Computed values

compound, symmetry, system, functional, lowest zone-center optical phonon frequency (negative if imaginary) [cm⁻¹]
SnZnMgO4, No. 74, -, SevenNet-l3i5 (machine-learned potential), 111.4
InLi, No. 227, -, PBEsol, 131.7
VTiLa2O6, No. 225, -, MACE-MPA-0 (machine-learned potential), -223.5
TlI, -, sheet, PBEsol, 20.67
AlLaO3, No. 140, -3% [001] uniaxial strain, PBE, -86.53
TaPb2YO6, No. 38, -, PBE, 44.86
zinc-blende CdTe, -, -1% [001] uniaxial strain, PBE, 143.6
tetragonal SrC2, I4/mmm, +3% uniaxial strain along [110], r²SCAN, 151.6